Calculated properties

HSE run on H1 S1 Y1 (P6_3/mmc), ε_biax = +2% in the (11-20) plane finished: computed direct gap Eg,dir = 2.863 eV, E(ε) − E(0) = 7.665 meV per atom, mean in-plane stress (negative in compression) = 3.936 GPa
DD-RSH-CAM run on La4Se5S (Pm) finished: computed direct gap Eg,dir = 1.727 eV